First-principles data

A Sb atom (bonded to 3 C) of gaseous trimethylantimony (SbMe3) (gas phase, single molecule) was studied in r2SCAN ΔSCF on r2SCAN+rVV10 geometries (remark: its lab check passed, but lacked some of these elements; its calibration, in a metal, may not carry over), where its Sb 3d5/2 photoelectron peak position on a vacuum-referenced binding-energy scale calibrated with one experimental line equals 534.37 eV.